* MnGeSe4 [C2/m], spin-unpolarized: TASK density of states within about 0.4 eV of the Fermi level 0.977 states/eV per atom
* AuCuTe [Cmcm]: PBEsol formation energy 0.08 eV/atom